r²SCAN+rVV10 gives In3Lu2P5 (Pm, No. 6) a heat of formation of -0.9 eV atom⁻¹.
r²SCAN gives Ge7Mn3 (Im-3m, No. 229) a crystal density of 7.09 g/cm³, a decomposition energy ΔE_d (compound minus competing phases) of 274 meV atom⁻¹, an E_coh per atom of 3.50 eV atom⁻¹ and a DOS at the Fermi level of 0.45 per eV per atom.
r²SCAN predicts that O5Sc2Ti (Pnma, No. 62) has a magnetization M of 0.0 μ_B/atom.
r²SCAN+rVV10 gives AsHfMg2 (Pbcm, No. 57) a computed bandgap energy of 0.0 eV.
r²SCAN predicts that the (210) surface of CdO (Pm-3m, No. 221) (remark: perhaps lowered by a distortion) has a surface energy σ of 0.7 J/m2. Experimentally, CdO (Fm-3m) has a mean surface energy of 0.5 J/m² (rough surface enthalpy from heat of dissolution of powder, heat of solution calorimetry).
r²SCAN predicts that La2O7Pa2 (Fd-3m, No. 227) has a bulk elastic modulus of 158 GPa.
r²SCAN+U gives BeCuO2 (P4_12_12, No. 92) a modulus of rigidity of 72 GPa and an E-modulus of 188 GPa.
r²SCAN+rVV10 predicts that Mn7Ge3 (Cmcm) has a crystal density of 6.94 g/cm³, an E_coh per atom of 3.81 eV atom⁻¹ and a DOS at the Fermi level of 0.636 per eV per atom.